Calculated properties

8H-CSi / GFN1-xTB (tight binding) / conduction-band effective mass: 0.53 m_0; vs measured: CSi (phase not stated): electron mass = 0.6 m_e
Ruddlesden–Popper Li2Nb2O7Sr (Cmcm, #63) / DFT-PBEsol / conduction-band effective mass: 0.45 m_0
H4MnO2BrCl (Cm) / DFT (r2SCAN) (remark: doubtful) / conduction-band effective mass: 2.39 m_0
B1 FRb / DFT (LDA) / conduction-band effective mass: 0.45 m_0